First-principles data

Within DFT (r2SCAN), an O atom (bonded to 4 In; 2.70 Å from the defect) at interstitial H (charge +1; as a hydroxyl; nearest metals In at 2.6 Å, In at 2.6 Å, In at 2.6 Å, In at 2.7 Å and In at 2.8 Å) in In2O3 in the amorphous state (remark: not checked against measurements; a learned potential made the glass; without the cell's charged background, about 0.2 eV higher per unit of positive charge; with the core hole its sign may differ) is found to have an initial-state contribution to the O 1s binding energy shift from the average over O atoms in the defect-free film of 0.40 eV and an initial-state O 1s core-level binding energy shift relative to the same atom in the defect-free structure of 0.13 eV. Within DFT (r2SCAN), a complex of Ga on the Mg site and a H interstitial (Ga_Mg–H_i) in MgO (charge 0, atom: Ga with 1 H at 1.46 Å and 3 O at 1.93 Å, part of the defect) is found to have a QTAIM atomic charge of Ga in the ground state of 1.62 e.